First-principles data

HfCl4 adsorbed on a full inhibitor layer of 1-hexyne (bound by BuCCH + OH* → C6H9* + H2O; 5.0 per nm²) on amorphous HfO₂ film surface with an areal OH density of 6.7/nm² (supercell area of 1.19 nm²) was studied in HSE06-D3(BJ)//r2SCAN+rVV10 (remark: not checked against measurements; one patch of a glass that a learned potential made), where its molecular adsorption energy (negative if bound) equals -0.52 eV.
MoCl5 adsorbed on a full inhibitor layer of methanesulfonic acid (bound by MeSO3H → CH3SO3* + ½ H2; 5.6 per nm²), less one molecule per cell, on bare TiN(100) (1.78 nm² cell) was studied in rev-vdW-DF2//r2SCAN+rVV10 (remark: not checked against measurements; the adsorbed precursor is ionized, so this holds only at about one per cell), where its molecular adsorption energy (negative if bound) equals -1.10 eV.